Q: What does DFT (PBEsol) give for wurtzite ZnO with Cd on 8.33% of the cation sites ((0001) film at +2% biaxial strain, one quasi-random Zn44Cd4O48 cell) (remark: not checked against measurements)?
A: The unit-cell edge length a is 3.325 angstrom and the unit-cell parameter c is 5.137 angstrom.